Calculated properties

crystal  symmetry  system  functional  remark  IP [eV]  lab value
(11-20) Al2InSb3 surface  P3m1, No. 156  film thickness 8.9 Å  PBE+D3  -  4.80  -
(11-20) Cd2AsCl surface  P3m1, No. 156  film thickness 4.5 Å  PBE  -  5.49  -
(0001) Tl6TeO6 surface  R-3, No. 148  film thickness 7.5 Å  r2SCAN  -  5.77  -
MgH4ZnO4  -  2D sheet  rSCAN  -  4.26  -
(110) chalcopyrite AlAgSe2 surface  I-42d, No. 122  film thickness 8.5 Å  PBE  -  5.75  -
BiSbS3  -  2D sheet  PBE  -  5.95  -
(010) Ta2O5 surface  Pmmn, No. 59  film thickness 6.6 Å  PBE  -  5.61  -
WS2  -  neutral sulfur vacancy in a sheet, 36 atoms per supercell  HSE06  -  6.11  -
HfSiC2  P3m1  (11-20) surface, 6.6 Å film  PBEsol  -  4.11  -
Bi2Sb2SeS2Te3  -  2D sheet  RPBE+D3  -  5.27  -
(100) HfO2 surface  P42/nmc, No. 137  film thickness 5.3 Å  PBE  -  4.63  -
GeSSe  P3m1  sheet, 1 layer  PBE+D3  doubtful  5.62  -
Mg2BrCl3  C2/m  sheet, 2 layers  r²SCAN+rVV10  -  8.22  -
MgGeBr6  R3, No. 146  2D sheet, 2 layers thick  LDA  doubtful  7.26  -
(001) rocksalt PbSe surface  -  film thickness 12.2 Å  SCAN  -  4.55  -
SiS2  P21/c, No. 14  2D sheet, 1-layer-thick film  r²SCAN+rVV10  -  6.81  -
wurtzite ZnSe  P63mc  (10-10) surface, 14.0 Å film  LDA  -  5.88  ZnSe (F-43m): ionisation energy = 6.7 eV (approximate value)
(11-20) AlYO3 surface  R-3c, No. 167  film thickness 8.0 Å  HSE06@PBE  -  7.65  -
LiAlO2  P41212  (001) surface, 7.8 Å film  revTPSS  -  6.29  -
Ga3P2As  P3m1  (11-20) surface, 3.9 Å film  LDA  -  5.54  -
(11-20) Ga3As2Sb surface  P3m1, No. 156  film thickness 8.3 Å  RPBE  -  4.62  -
ZnCd3Cl8  C2/m, No. 12  2D sheet, 1-layer-thick film  PBE+D3(BJ)  -  7.90  -
ZrHfO4  -  2D sheet  PBEsol  -  7.90  -
In2SeS  R3m, No. 160  2D sheet, 2 layers thick  rVV10  doubtful  6.15  -